PBE predicts that alpha-titanium sesquioxide (+0.5% uniaxial strain along [0001]) (remark: doubtful) has a mean density of states in a window of roughly ±0.2 eV centred on E_F of 0.443 states/eV per atom.
PBE predicts that a freestanding sheet of lead monoxide has an ionization energy of 4.09 eV.
PBEsol predicts that Ta2FeBiO8 [Cm] (+1% uniaxial strain along [010]) has a mean atomic volume of 12.7 Å^3/atom.
revPBE predicts that sodium disulfide [P63/mmc] has a mean density of states in a window of roughly ±0.2 eV centred on E_F of 2.047 states/eV per atom and an average v_F of 1.206 10⁵ m/s.
PBEsol gives Zn4OSe3 [R3m] a density ρ of 5.461 g/cm3, an average nearest-neighbour interatomic distance of 2.259 Å, a unit cell dimension a of 3.819 Å, a c-axis length of 37.16 Å and an average distance from the O site to its 4 nearest neighbors of 2.167 Å.
PBEsol gives HfZnCu2Se4 [I-42m] a calculated minimum direct band gap of 0.939 eV.
SevenNet-0 (machine-learned potential) gives MgBeO2 [P3m1] a lowest q = 0 optical phonon frequency ν_opt (minus sign if imaginary) of 74.53 cm-1.
SevenNet-l3i5 (machine-learned potential) predicts that PtTiSi [Pnma] (on the lattice of ZrPtSi) has a Hill-averaged shear modulus G_H of 31.63 GPa and a polycrystalline Young's modulus (Hill) of 84.99 GPa.